Simulation summary

With MACE-MPA-0 (machine-learned potential), we obtain for ordered Ti2NiSi1.5Ge0.5 (space group Amm2) a formation energy per atom of -0.70 eV per atom. Calculations on As1 Ni5 Zr1 (space group P4/mmm) with hybrid DFT (HSE06) (remark: doubtful: it includes the strain energy of another functional's geometry) yield a formation energy per atom of -0.37 eV per atom. With rSCAN, we obtain for Bi1 Cl4 Cu2 S2 Sb1 (space group Amm2) (remark: doubtful: it includes the strain energy of another functional's geometry) a formation energy per atom of -0.69 eV per atom. Calculations on O3 Sc1 Ti1 (space group Pmn21) with TPSS (remark: doubtful: it includes the strain energy of another functional's geometry) yield a formation energy per atom of -3.21 eV per atom. Calculations on Hf3W (space group Immm) with PET-OMat-S (machine-learned potential) yield a formation energy per atom of 0.10 eV per atom. With DFT (PBEsol), we obtain for MnFe3 (space group P-6m2) a formation energy per atom of -0.04 eV per atom. With hybrid DFT (HSE06), we obtain for Cl6 K1 Rb1 Sn1 (space group I-4) a formation energy per atom of -1.59 eV per atom. Calculations on O8 Pb6 Sn1 (space group Fm-3m) with SevenNet-0 (machine-learned potential) yield a formation energy per atom of -1.13 eV per atom. With AM05, we obtain for Cd1 Cu2 Se3 Sn1 Te1 (space group Aem2) (remark: doubtful: it includes the strain energy of another functional's geometry) a formation energy per atom of -0.21 eV per atom. Calculations on Au2 Pd1 Zn5 (space group I4/mmm) with DFT-LDA (remark: doubtful: it includes the strain energy of another functional's geometry) yield a formation energy per atom of -0.26 eV per atom. With BEEF-vdW, we obtain for Br1 Ni1 O1 (space group Pmmn) a formation energy per atom of -0.60 eV per atom. With SOGGA, we obtain for Hg4 Se2 Te5 Zn3 (space group R3m) a formation energy per atom of -0.22 eV per atom. Calculations on C10H10I4N2Zn (space group P21/c) with r2SCAN+D3(BJ)-ATM yield a formation energy per atom of -0.24 eV per atom. Calculations on In2 Ni8 Sb1 (space group C2/m) with SevenNet-0 (machine-learned potential) yield a formation energy per atom of -0.02 eV per atom. Calculations on O8 Pb3 Sr2 (space group C2/m) with DFT (r2SCAN) yield a formation energy per atom of -1.75 eV per atom. Calculations on F8 In1 Na5 (space group R-3m) (started as C2/m) with hybrid DFT (HSE06) yield a formation energy per atom of -2.80 eV per atom.